First-principles data

compound & symmetry & system & method & remark & result \\
\hline
Ta$_{2}$NiAl$_{3}$ & R-3m, No. 166 & Pb substituting for Al, 1 out of 12 & LDA (VWN) & - & density of states within about 0.4 eV of the Fermi level 0.510 states/eV per atom \\
WMo$_{2}$AlN$_{4}$ & P3m1, No. 156 & (11-20) face, 7.4 Å thick film & DFT-PBEsol & doubtful: a missing or small moment may come from starting with too little spin, or none & density of states within about 0.2 eV of the Fermi level 0.334 states/eV per atom \\